DFT results

OH-terminated amorphous SiO2 (4.1 OH nm⁻²), reaction O-H* + PH3 → O-PH2* + H2, 1.45 nm² cell, gas at 10 Pa by transition-state theory on optB88-vdW//r2SCAN+rVV10 (remark: r2SCAN+rVV10 missed its lab check on sticking probabilities; one patch of a glass that a learned potential made; the slab has a lower form) => log₁₀ of the net reaction rate per surface site (s⁻¹) at 150 °C, side reactions ignored -26.8, log₁₀ of the net reaction rate per surface site (s⁻¹) at 250 °C, side reactions ignored -21.5, log₁₀ of the net reaction rate per surface site (s⁻¹) at 350 °C, side reactions ignored -18.0, log₁₀ of the net reaction rate per surface site (s⁻¹) at 450 °C, side reactions ignored -15.4